Within RPBE, Ti3/Ta(110) (most favorable adsorption geometry found, cluster unreacted with the surface) (remark: the same calculation in r2SCAN+rVV10 missed its lab check) is found to have an energy gain per atom on clustering of isolated adatoms (positive if clustering is favorable) of 0.29 eV, a dissociation energy for loss of one atom as an isolated adatom of 0.56 eV, an energy per atom above the bulk-metal reference of 0.09 eV and an E_bind per atom, free-atom reference (positive = stable) of 4.72 eV.
Within transition-state theory on r²SCAN+rVV10 (no better than guessing on published processes), the initial uptake of (2,4-dimethylpentadienyl)(ethylcyclopentadienyl)ruthenium after the inhibitor acetylacetone (enol) (100 Pa; a full layer wherever it stays) on bare TiN(100) versus amorphous Si3N4 with 4.3 NH2 and 4.3 NH per nm² (precursor at 10 Pa) (remark: this method missed its lab check on sticking probabilities; first steps on ideal surfaces, not a film's selectivity; one patch of a glass that a learned potential made; the limits are for a further step that takes 1 s or no time; the slab has a lower form; this approach missed its lab check on selectivity; uptake on Si3N4 may be too low; uptake on TiN(100) is rough) is found to have a lower bound on log₁₀(r_TiN(100)/r_Si3N4) at 150 °C of -52.7 and a log10 of the TiN(100)/Si3N4 uptake rate ratio, upper limit, at 150 °C of -45.0.
Within HISS, an interstitial H2 molecule in amorphous In-Zn oxide (In:Zn = 1:1) (mean over sites beside voids, Fermi level at the conduction band minimum, against H2 gas) (remark: a learned potential made the glass; not checked against measurements) is found to have an E_form (molecular H2, charge 0) of 0.21 eV.
A Si dopant on a N site in c-boron nitride (-1 charge state, 1 × 10²⁰ defects per cm³, excluding phonon scattering by free carriers) was studied in PBEsol (partly with r²SCAN force constants) + T-matrix and Boltzmann transport (remark: the same calculation in r2SCAN missed its lab check on dopants that give free carriers), where its mean rate of pure mass-difference scattering of phonons by defects at 3 THz equals 0.031 ns⁻¹, its mean rate of pure mass-difference scattering of phonons by defects at 4 THz equals 0.10 ns⁻¹, its mean rate of pure mass-difference scattering of phonons by defects at 6 THz equals 0.63 ns⁻¹, its mean rate of pure mass-difference scattering of phonons by defects at 8 THz equals 2.6 ns⁻¹, its mean rate of pure mass-difference scattering of phonons by defects at 12 THz equals 32 ns⁻¹ and its mean rate of pure mass-difference scattering of phonons by defects at 16 THz equals 59 ns⁻¹.